DFT results

At the DFT-PBEsol level, AlTi7N2 (space group #225) (remark: without LO-TO splitting) shows a highest Γ-point phonon frequency of 642 cm⁻¹.

At the hybrid DFT (HSE06) level, In3Al3P2N3Sb (space group #25) ((100) plane strained biaxially by +0.5%) shows a density of electronic states g(E) within roughly 0.4 eV on either side of the Fermi level of 0.160 states/eV per atom.

According to hybrid DFT (HSE06), Al4NiRh2 (space group #166) has a density of electronic states g(E) within roughly 0.2 eV on either side of the Fermi level of 0.205 states/eV per atom, an arithmetic mean of the Voigt and Reuss shear moduli of 86.08 GPa, an aggregate Young's modulus Y (VRH) of 220.4 GPa, an elastic stiffness constant C11 of 296.2 GPa, an elastic stiffness constant C12 of 111.9 GPa and an elastic stiffness constant C13 of 106.2 GPa.

According to LAK, ordered SrYO2I0.5Br0.5 (space group #99) (remark: doubtful: it includes the strain energy of another functional's geometry) has a formation energy of -3.13 eV/atom.

At the r2SCAN+SOC level, PtRuCa2O6 (space group #12) shows a net spin moment of 0.20 μB per atom.

At the rVV10 level, C14H8S6 (space group #14) (remark: doubtful: the cell isn't fully relaxed) shows a harmonic average of the effective mass of holes over crystal directions of 2.168 m0.

According to DFT (r2SCAN), AgCo3TaTi (space group #160) has an atomic volume of 14.1 Å³ per atom.

At the EAM (force field) level, Au2Ag5 (space group #12) ((100) plane strained biaxially by +1%) shows a strain energy per atom of 1.203 meV/atom and a mean biaxial stress (tension positive) of 1.117 GPa.

At the DFT (r2SCAN) level, Ga2Pd2U (space group #139) shows an atomic volume of 18.5 Å³ per atom.

At the PBEsol+SOC level, PdCo (space group #51) ((001) plane strained biaxially by +3%) shows a density of electronic states g(E) within roughly 0.2 eV on either side of the Fermi level of 1.220 states/eV per atom, a maximum spin magnetic moment on a single atom of 1.931 μB and a maximum absolute local orbital moment of 0.098 μB. In the lab, unstrained PdCo (phase not stated) shows an ordered moment of 1.97 μB (for Co, neutron diffraction).

At the DFT-PBEsol level, GaCuBeSe3 (space group #8) (ordered Cm structure with 57% unlike-atom pairs) (remark: doubtful: it relaxed to a cell whose proportions differ from the given one's by over 8%) shows a total energy with respect to the Cm configuration with 71% unlike-atom pairs of 30.82 meV/atom.

At the hybrid DFT (HSE06) level, ordered Mg0.25Cd0.5Hg0.25S (space group #121) shows an a-axis lattice constant of 5.827 Å, a c lattice constant of 11.72 Å, a crystal density of 4.824 g/cm³, a mean NN distance of 2.490 Å, a shortest Mg–neighbor distance in the first coordination shell of 2.450 Å and a maximum distance from Mg to its first-shell neighbors of 2.450 Å.

According to DFT-PBEsol, PbCdTe2 (space group P3m1) has a lowest Γ-point phonon frequency excluding acoustic modes (imaginary reported as negative) of 13.03 cm⁻¹.

At the DFT-PBEsol level, Cu3Ni4 (space group #139) shows a lowest Γ-point phonon frequency excluding acoustic modes (imaginary reported as negative) of 128.5 cm⁻¹.

At the DFT (r2SCAN) level, ordered W0.75Mo0.25O3 (space group #107) (uniaxially strained by -2.4% along [100]) shows an atomic volume of 13.9 Å³ per atom.

According to MS-PBEl, Zn3Sn5 (space group Pmmm) (remark: doubtful) has a density of electronic states g(E) within roughly 0.2 eV on either side of the Fermi level of 0.399 states/eV per atom.

At the PET-OMat-S (machine-learned potential) level, Ni3Ca2P (space group #166) shows a K0 of 92 GPa.

At the DFT-PBEsol level, Sc3InAlN5 (space group R3m) shows a lowest Γ-point phonon frequency excluding acoustic modes (imaginary reported as negative) of 102.3 cm⁻¹.

According to hybrid DFT (HSE06), MgZn2S2Se (space group I4mm) (remark: doubtful: it includes the strain energy of another functional's geometry) has a formation energy of -0.91 eV/atom.

At the optB88-vdW level, SnHgCu2S2Te2 (space group #42) shows a density of electronic states g(E) within roughly 0.2 eV on either side of the Fermi level of 0.098 states/eV per atom.

At the PET-OMat-S (machine-learned potential) level, Cu3In4Sn (space group P4mm) (remark: without LO-TO splitting) shows a highest Γ-point phonon frequency of 132 cm⁻¹.

At the MACE-MPA-0 (machine-learned potential) level, Ge5Si4C (space group Imm2) (-1.5% biaxial strain in the (001) plane) shows a strain energy per atom of 2.671 meV/atom and a mean biaxial stress (tension positive) of -1.456 GPa.

According to DFT-PBEsol, Al4RuCo3 (space group #229) has a crystal density of 6.785 g/cm³, a mean NN distance of 2.484 Å, an a-axis lattice constant of 5.737 Å and a ⟨d⟩ from the Ru site to its 8 NNs of 2.484 Å.

According to DFT (r2SCAN), VRu2O6 (space group #65) has a density of electronic states g(E) within roughly 0.4 eV on either side of the Fermi level of 0.498 states/eV per atom and an energy relative to the ordered P42/mnm structure of -3.495 meV/atom.